DFT results

At the SevenNet-l3i5 (machine-learned potential) level, ZrRuZnIn in F-43m shows an elastic stiffness c11 of 145.5 GPa, an elastic stiffness c12 of 150.8 GPa and an elastic stiffness c44 of 48.29 GPa.